Compound & Space group & System & Functional & Result \\
\hline
Al3 Co1 Ni2 Pt1 Ru1 & No. 160 & superlattice, 2/2 stacking & HISS & magnetic moment 0.52 μB/atom \\
InHg$_{2}$LiS$_{4}$ & I$\bar{4}$, no. 82 & - & rSCAN & formation energy per atom -0.67 eV atom⁻¹ \\
ordered MnPd$_{2}$Si$_{0.5}$Ge$_{0.5}$ & C2/m, no. 12 & 2/2 superlattice & MACE-MPA-0 (machine-learned potential) & formation energy per atom -0.40 eV atom⁻¹ \\
Mg2SnGeO6 & C2/m & 1 + 1 superlattice & DFT-r2SCAN & threshold energy for strong absorption (10 per micrometer) 4.743 eV; optical reflectivity at a wavelength of 589 nm 10.42 %; refractive index at a wavelength of 589 nm 1.954; absorption index k at 589 nm 0.000; refractive index at a wavelength of 193 nm 2.187; absorption index k at 193 nm 0.417 \\